Formula & Symmetry & Case & Theory & Remark & Result \\
\hline
NaZr$_5$N$_7$(130) surface & Cmcm, no. 63 & - & DFT-r2SCAN & - & E$_{vac}$ − E$_{VBM}$ 3.93 eV \\
Cs$_3$InO$_3$(11-1) surface & C2/m, no. 12 & - & RPBE & relaxed again to a volume 13% larger than its try's & energy of hydrogen adsorption with the revised Perdew–Burke–Ernzerhof (RPBE) functional -0.01 eV \\
Li2PtSi3 & P63/mmc & (10-11) surface & DFT-r2SCAN & - & work function 4.25 eV \\
Cs$_2$Mg$_2$SiSe(001) surface & Pmma, no. 51 & - & band alignment in G0W0 (on r²SCAN's bands) & - & IP (G0W0) 1.93 eV; electron affinity χ of the lowest-energy surface from G_0W_0 0.54 eV \\
TiV2Tc2Co & P42/mmc & - & DFT-r2SCAN & - & formation energy per atom -0.21 eV/atom \\
Hf2Ru5Ga2 & P-3m1 & - & DFT-r2SCAN & - & volume per atom 15.1 Å3/atom \\
AlVN$_2$(10-11) surface & P6$_3$/mmc, no. 194 & - & DFT-r2SCAN & may be polar & surface energy 2.76 J/m^2 \\
CsNa$_2$Th$_4$Mg$_6$P$_6$N$_4$F & I4/mmm, no. 139 & - & DFT-r2SCAN & - & bulk modulus 62 GPa \\
Ti$_6$TlB$_{11}$ & R-3m, no. 166 & - & DFT-PBEsol & - & calculated E$_{gap}$ 0.00 eV \\
HfTi$_4$Re$_3$Cd$_2$ & P4mm, no. 99 & - & r²SCAN+rVV10 & the magnetic order is undecided & magnetic moment 0.14 μ_B/atom \\
Ti4GaGe3Sb3Te & P-4m2 & - & DFT-r2SCAN & - & G 68 GPa; tensile modulus 161 GPa \\
K$_2$Ge$_2$SiO$_7$ & P2$_1$, no. 4 & - & r²SCAN+rVV10 & - & density 3.43 g cm⁻³; energy relative to the most stable decomposition products 33 meV/atom; cohesive energy (E$_{coh}$) 5.14 eV/atom \\
AlPO$_4$ & P-1, no. 2 & - & r²SCAN+U+rVV10 & - & magnetic moment 0.00 μ_B/atom \\
NaAlGeSe$_4$ & I-4, no. 82 & - & r²SCAN+rVV10 & - & magnetic moment 0.00 μ_B/atom \\
Hf$_2$Pd$_4$Pt$_9$ & Cmmm, no. 65 & - & DFT-r2SCAN & - & density 17.94 g cm⁻³; energy relative to the most stable decomposition products 6 meV/atom; cohesive energy (E$_{coh}$) 5.98 eV/atom; DOS at the Fermi level 0.99 per eV per atom \\
BaTb2O4 & P21/m & - & DFT-r2SCAN & 4f moments left out & magnetic moment 0.00 μ_B/atom \\